First-principles data

r²SCAN run on EuIrIn4 [Pmma] finished: mean atoms-in-molecules (AIM) basin volume for Eu = 21.8 Å3, mean atoms-in-molecules (AIM) basin volume for Ir = 24.6 Å3, mean atoms-in-molecules (AIM) basin volume for In = 23.7 Å3
r²SCAN run on La2Ni2Ga [Cmmm] finished: mean atoms-in-molecules (AIM) basin volume for La = 22.6 Å3, mean atoms-in-molecules (AIM) basin volume for Ni = 18.1 Å3, mean atoms-in-molecules (AIM) basin volume for Ga = 26.2 Å3